Simulation summary

Task: estimate the r2SCAN result for monoclinic Al₃AsGaP₃ [Pm].
Answer: bulk modulus 86 GPa

Q: What does PET-OMat-S (machine-learned potential) give for cubic AuPSr₂ [Fm-3m]?
A: The bulk modulus is 43 GPa.

Q: What does r2SCAN give for trigonal Ag₂S₂Sr [P-3m1]?
A: The bulk modulus is 61 GPa.

Q: What does PBEsol give for tetragonal AsIn₃P₂ [P-4m2]?
A: The bulk modulus is 63 GPa.

Q: What does PBEsol give for orthorhombic Ge₂NbSi₂Ti₃ [Pmmm]?
A: The bulk modulus is 141 GPa.

Q: What does HSE06 give for tetragonal Au₂SnSrZn [I-4m2]?
A: The bulk modulus is 66 GPa.

Q: What does r2SCAN give for tetragonal Cd₄SSe₂Te [P4mm]?
A: The bulk modulus is 54 GPa.

Q: What does SevenNet-l3i5 (machine-learned potential) give for hexagonal In₃Ir₂Mg₃Pt [P-62m]?
A: The bulk modulus is 101 GPa.